Calculated properties

Task: estimate the HSE result for Li on Ga's site next to interstitial H in β-Ga2O3 [C2/m] (charge +1, spin 1, on the Ga site with 4 O at a mean 1.84 Å, about Cs symmetry, nucleus: H with 1 O at 0.97 Å, part of the defect, 3.39 Å from the atom with the most spin).
Answer: smallest-magnitude principal value of the ¹H hyperfine tensor -1.15 MHz, ¹H A-tensor principal component of second-largest magnitude -1.57 MHz and ¹H HFC A_zz (principal value of largest magnitude) 1.97 MHz